{"compound": "Ti₃Co₂NiSi₃", "space_group": "No. 38", "system": "-1.5% uniaxial strain along [100]", "method": "PBEsol", "density of states N(E) averaged over approximately EF ± 0.2 eV [states/eV per atom]": 0.795, "strain energy per atom [meV atom⁻¹]": 2.016, "axial stress under uniaxial loading (tensile positive) [GPa]": -2.904}
{"compound": "TiVSi₂", "space_group": "No. 47", "method": "LDA", "density of states N(E) averaged over approximately EF ± 0.2 eV [states/eV per atom]": 0.682, "Fermi velocity averaged over the Fermi surface [10⁵ m/s]": 3.888}
{"compound": "B2 ZnY", "method": "r2SCAN", "density of states N(E) averaged over approximately EF ± 0.2 eV [states/eV per atom]": 0.892, "Fermi velocity averaged over the Fermi surface [10⁵ m/s]": 3.932}
{"compound": "InAlPSb", "space_group": "P3m1", "system": "-3% biaxial strain in the (11-20) plane", "method": "PW91", "density of states N(E) averaged over approximately EF ± 0.2 eV [states/eV per atom]": 0.090}
{"compound": "HfC (hafnium carbide)", "space_group": "No. 225", "system": "on the lattice of NbC", "method": "PBEsol", "density of states N(E) averaged over approximately EF ± 0.2 eV [states/eV per atom]": 0.137}
{"compound": "Pb2NbSnS6", "space_group": "P4/mmm", "method": "PBE", "density of states N(E) averaged over approximately EF ± 0.2 eV [states/eV per atom]": 0.197}
{"compound": "1T'-tantalum ditelluride", "space_group": "No. 12", "method": "r²SCAN+rVV10", "density of states N(E) averaged over approximately EF ± 0.2 eV [states/eV per atom]": 0.328}
{"compound": "Si4C3Ge", "space_group": "Pmm2", "method": "GFN1-xTB (tight binding)", "density of states N(E) averaged over approximately EF ± 0.2 eV [states/eV per atom]": 0.139}
{"compound": "ScAl₂", "space_group": "No. 227", "system": "on the lattice of ScCo2", "method": "PBEsol", "density of states N(E) averaged over approximately EF ± 0.2 eV [states/eV per atom]": 0.586, "arithmetic mean of the Voigt and Reuss shear moduli [GPa]": 162.1, "Hill-averaged Young's modulus [GPa]": 406.8, "elastic constant C11 [GPa]": 501.4, "elastic constant C12 [GPa]": 163.6, "elastic constant C44 [GPa]": 157.8}
{"compound": "LaMnZn₂", "space_group": "No. 123", "system": "-3% uniaxial strain along [100]", "method": "SCAN", "density of states N(E) averaged over approximately EF ± 0.2 eV [states/eV per atom]": 0.683, "spin polarization P close to the Fermi level [%]": -8.34, "largest local spin magnetic moment μ_spin [Bohr magnetons]": 3.862}
{"compound": "Zr2N", "space_group": "P42/mnm", "method": "r²SCAN+rVV10", "density of states N(E) averaged over approximately EF ± 0.2 eV [states/eV per atom]": 0.443}
{"compound": "Mn₂NiCuSb₂", "space_group": "No. 160", "method": "SCAN", "density of states N(E) averaged over approximately EF ± 0.2 eV [states/eV per atom]": 0.189, "spin polarization P close to the Fermi level [%]": 77.89, "largest local spin magnetic moment μ_spin [Bohr magnetons]": 4.174}
{"compound": "rutile tantalum dioxide", "method": "PW91", "density of states N(E) averaged over approximately EF ± 0.2 eV [states/eV per atom]": 0.422}
{"compound": "HfZrN", "space_group": "No. 65", "system": "+1% uniaxial strain along [010]", "method": "PBEsol", "density of states N(E) averaged over approximately EF ± 0.2 eV [states/eV per atom]": 0.464, "strain energy per atom [meV atom⁻¹]": 1.469, "axial stress under uniaxial loading (tensile positive) [GPa]": 3.040}
{"compound": "NbWCN", "space_group": "Pmm2", "system": "-4.5% biaxial strain in the (010) plane", "method": "r2SCAN", "density of states N(E) averaged over approximately EF ± 0.2 eV [states/eV per atom]": 0.116, "strain energy per atom [meV atom⁻¹]": 118.5, "⟨σ∥⟩ (tension positive) [GPa]": -40.69}
{"compound": "InAuCuSn", "space_group": "No. 156", "method": "LDA", "density of states N(E) averaged over approximately EF ± 0.2 eV [states/eV per atom]": 0.331, "Fermi velocity averaged over the Fermi surface [10⁵ m/s]": 10.61}